PoTe2 [P-3m1] by r²SCAN+rVV10 => magnetic moment 0.00 μB per atom
TaVP4 [C2/m] by DFT-r2SCAN => magnetic moment 0.00 μB per atom
HfNb2CN2 [P-3m1] by DFT-r2SCAN => magnetic moment 0.00 μB per atom
FeCoP2 [P21/m] by DFT-r2SCAN => magnetic moment 0.00 μB per atom
SiB2O5 [P212121] by DFT-r2SCAN => magnetic moment 0.00 μB per atom
Na2MgGa3F12 [P-1] by DFT-r2SCAN => magnetic moment 0.00 μB per atom
Hf3As2Se9 [P31m] by r²SCAN+D4 => magnetic moment 0.00 μB per atom
AgCd [Pm-3m] by r²SCAN+rVV10 => magnetic moment 0.00 μB per atom
Ga3PTe3 [Pc] by DFT-r2SCAN => magnetic moment 0.00 μB per atom
YAg3OCl4 [P4/nmm] by DFT-r2SCAN => magnetic moment 0.00 μB per atom
Mn6Al5Si6 [I4/mmm] by r²SCAN+rVV10 => magnetic moment 0.05 μB per atom
Li2TiO3 [Immm] by r²SCAN+U => magnetic moment 0.00 μB per atom